Computed values

AlB₄N₅ (Imm2) / GGA-PBEsol (remark: doubtful) / directionally averaged hole effective mass (harmonic mean): 0.956 m_0